First-principles data

SrGa2O4 (P2_1/c, #14) by r2SCAN meta-GGA → compression modulus 90 GPa
YbNi2Ge (P6_3/mmc, #194) by r2SCAN meta-GGA → ytterbium 5d occupation number per atom 1.9, barycentre of the filled part of the Yb 5d band referenced to the Fermi energy -3.47 eV, ytterbium 4f occupation number per atom 13.7, barycentre of the filled part of the Yb 4f band referenced to the Fermi energy -0.28 eV, nickel 3d occupation number per atom 8.9, barycentre of the filled part of the Ni 3d band referenced to the Fermi energy -2.00 eV
Mg8Pd2Sn (Imm2, #44) by r2SCAN meta-GGA → N(EF) including spin-orbit coupling 0.29 per eV per atom
Ca2RuCu3Ge4 (P-4m2, #115) by r2SCAN meta-GGA → ruthenium 4d occupation number per atom 7.6, barycentre of the filled part of the Ru 4d band referenced to the Fermi energy -2.44 eV, copper 3d occupation number per atom 9.7, barycentre of the filled part of the Cu 3d band referenced to the Fermi energy -3.70 eV, germanium 4s occupation number per atom 1.6, barycentre of the filled part of the Ge 4s band referenced to the Fermi energy -8.90 eV